- SrAg2GeS4 (I222), electrons: r²SCAN + SOC (remark: The undoped crystal's own electrons and holes change the coefficient by 10 μV/K or more up to 10¹⁸ per cm³ at 900 K, and the second set's often at heavier doping and lower temperature too. Those values hang on the gap, and on giving electrons and holes the same relaxation time. r2SCAN usually makes a gap too narrow. HSE06 gives these bands a gap of 1.41 eV) (S²σ/τ)_max at T = 300 K 3.5 ×10¹⁰ W/(m K² s), (S²σ/τ)_max at T = 600 K 17 ×10¹⁰ W/(m K² s), (S²σ/τ)_max at T = 900 K 29 ×10¹⁰ W/(m K² s)
- Cu(BF₄)F (C2/c, #15): r2SCAN averaged Cu self-IFC 233 N/m, averaged B self-IFC 578 N/m, averaged F self-IFC 210 N/m